| compound | functional | remark | log10(k1/s⁻¹), forward step, T = 200 °C | log10(k1/s⁻¹), forward step, T = 300 °C | log10(k1/s⁻¹), forward step, T = 400 °C | log10 kb (s⁻¹ per site, unit coverages) at 300 °C | log10 of the reactive sticking coefficient at 300 °C |
|---|---|---|---|---|---|---|---|
| the reaction CH3CHCHC(CH3)O* → CH3CCHC(CH3)O* + H* on Al-terminated RuAl(100) | harmonic transition-state theory on rev-vdW-DF2 | this method missed its lab check on barriers | 0.3 | 2.7 | 4.3 | 9.5 | 0.0 |